Task: estimate the WC result for Mg2CdO3 (P-3m1, no. 164).
Answer: calculated band gap 2.0 eV

Task: estimate the HSE06 result for ZrScP2 (C2/m, no. 12).
Answer: calculated band gap 0.0 eV